DFT results

Q: What does r2SCAN+rVV10 give for Cmcm ZrTe5(010) on Pmn21 Ag3PSe4(010) (remark: this method failed a lab check: work of separation)?
A: The separation work is 0.254 J m-2.

Q: What does r2SCAN+rVV10 give for fcc Pt(111) on Chevrel-phase Mo₃Te₄(101̄1)?
A: The separation work is 1.81 J m-2, the minimum distance across the interface d_min is 2.51 Å and the interfacial contact potential is 0.784 eV.

Task: estimate the r2SCAN+rVV10 result for cubic MgAl₂O₄(110) on sulvanite-type Cu₃TaTe₄(110).
Answer: separation work 0.800 J m-2, minimum distance across the interface d_min 1.90 Å and interface dipole potential step ΔV 0.438 eV

Task: estimate the r2SCAN+rVV10 result for cubic SiGe(110) on cubic Si(110), coincidence cell 2.
Answer: separation work 2.71 J m-2, minimum distance across the interface d_min 2.36 Å and interface dipole potential step ΔV -0.0377 eV

Q: What does r2SCAN+rVV10 give for R-3m Pt3Te4(0001) on I4/mmm ZrH2(112)?
A: The separation work is 1.49 J m-2, the minimum distance across the interface d_min is 2.88 Å and the interfacial contact potential is 1.56 eV.

Experimentally, Cr on Al2O3 has a work of adhesion of 2.02 J/m² (single crystal, (0001) face, liquid metal).
Q: What does r2SCAN+rVV10 give for the Cr(110)–Al₂O₃(0001) (corundum type) interface (remark: this method failed a lab check: a work of adhesion's change between two substrates)?
A: The ideal work of separation (W_sep) is 1.47 J m-2, the interfacial work of adhesion (bounded above by 2γ of the metal) is 1.47 J m-2 and the Young's contact angle is 122 degrees.

Task: estimate the r2SCAN+rVV10 result for hexagonal Hf(0001) on TiSi₂(001) (Fddd).
Answer: separation work 4.03 J m-2, minimum distance across the interface d_min 2.54 Å and interfacial contact potential 1.01 eV

Task: estimate the r2SCAN+rVV10 result for P41212 SiO2(001) on C2/c BiVO4(010).
Answer: separation work 2.22 J m-2, minimum distance across the interface d_min 1.68 Å and interface dipole potential step ΔV 1.32 eV

Task: estimate the r2SCAN+rVV10 result for fcc Ag(110) on cubic AlAs(110) (remark: this method failed a lab check: work of separation).
Answer: separation work 1.21 J m-2

Q: What does r2SCAN+rVV10 give for fcc Ag(111) on chalcopyrite AgAlTe₂(101) (remark: this method failed a lab check: work of separation)?
A: The separation work is 0.958 J m-2.

Task: estimate the r2SCAN+rVV10 result for cubic ZnSe(110) on ilmenite-type CaSnO₃(101̄4).
Answer: separation work 1.10 J m-2, minimum distance across the interface d_min 1.95 Å and interface dipole potential step ΔV 0.442 eV

Q: What does r2SCAN+rVV10 give for cubic CoAl(110) on cubic TiC(100)?
A: The separation work is 2.81 J m-2, the minimum distance across the interface d_min is 2.03 Å and the interfacial contact potential is 0.365 eV.

Q: What does r2SCAN+rVV10 give for cubic RbCaF₃(110) on cubic ZnS(110)?
A: The separation work is 0.808 J m-2, the minimum distance across the interface d_min is 1.97 Å and the interface dipole potential step ΔV is -1.33 eV.

Task: estimate the r2SCAN+rVV10 result for η′-Cu₆Sn₅(110) on rhombohedral RbSmS₂(101̄1) (remark: this method failed a lab check: work of separation).
Answer: separation work 0.686 J m-2

Task: estimate the r2SCAN+rVV10 result for bcc Mo(110) on trigonal Ag₂F(011̄1).
Answer: separation work 2.46 J m-2, minimum distance across the interface d_min 2.16 Å and interfacial contact potential -0.0837 eV

Task: estimate the r2SCAN+rVV10 result for cubic TaIr₃(111) on cubic CoSi₂(111), coincidence cell 2.
Answer: separation work 4.38 J m-2, minimum distance across the interface d_min 2.32 Å and interfacial contact potential 0.0284 eV